With r²SCANh, we obtain for PtSiS (No. 4) a ΔE<sub>f</sub> of -0.85 eV per atom. Calculations on CaCo(TeO<sub>3</sub>)<sub>2</sub> (No. 14) with r²SCAN+U yield a ΔE<sub>f</sub> of -1.69 eV per atom. With r²SCAN+rVV10, we obtain for KCuThTe<sub>3</sub> (potassium copper thorium telluride) (No. 63) a ΔE<sub>f</sub> of -1.15 eV per atom. Calculations on MgZr<sub>2</sub>In<sub>5</sub> intermetallic (No. 139) with r²SCAN yield a ΔE<sub>f</sub> of -0.33 eV per atom. With r²SCANh, we obtain for MgCdO<sub>2</sub> (magnesium cadmium oxide) (No. 166) a ΔE<sub>f</sub> of -2.06 eV per atom. With GGA-PBE, we obtain for YPtB (yttrium platinum boride) (No. 198) a ΔE<sub>f</sub> of -0.87 eV per atom. With rev-vdW-DF2, we obtain for CuTaS<sub>3</sub> (copper tantalum sulfide) (No. 63) a ΔE<sub>f</sub> of -0.70 eV per atom. With r²SCAN+U, we obtain for cubic spinel Cd<sub>2</sub>GeO<sub>4</sub> a ΔE<sub>f</sub> of -1.59 eV per atom. Calculations on ScRu<sub>4</sub>Si<sub>3</sub> (scandium ruthenium silicide) (No. 139) with r²SCAN yield a ΔE<sub>f</sub> of -0.77 eV per atom. Calculations on TiNi<sub>4</sub>Te (titanium nickel telluride) (No. 216) with r²SCAN yield a ΔE<sub>f</sub> of -0.09 eV per atom. Calculations on Cs<sub>2</sub>NaCrCl<sub>6</sub> (cesium sodium chromium chloride) (No. 225) with r²SCAN+rVV10 yield a ΔE<sub>f</sub> of -2.08 eV per atom. With r²SCAN+rVV10, we obtain for As<sub>2</sub>SeS (No. 1) a ΔE<sub>f</sub> of -0.08 eV per atom. Calculations on Ba<sub>2</sub>FeBe<sub>3</sub>As<sub>4</sub> (barium iron beryllium arsenide) (No. 129) with r²SCAN yield a ΔE<sub>f</sub> of -0.75 eV per atom. Calculations on Zr<sub>2</sub>Cu<sub>3</sub>Al intermetallic (No. 194) with r²SCAN yield a ΔE<sub>f</sub> of -0.30 eV per atom. Calculations on KRu<sub>2</sub>Sb<sub>2</sub> (potassium ruthenium antimonide) (No. 139) with r²SCAN yield a ΔE<sub>f</sub> of -0.21 eV per atom. With GGA-PBE, we obtain for CsTl<sub>2</sub>VS<sub>4</sub> (cesium thallium vanadium sulfide) (No. 121) a ΔE<sub>f</sub> of -0.82 eV per atom.